Simulation summary

OFR2 run on Ta₂Ir₅RuSi₄ in I4/mmm finished: E_mix (ref. TaRu₃Si₂ and TaIr₃Si₂, both P4/mmm) = -67.03 meV atom⁻¹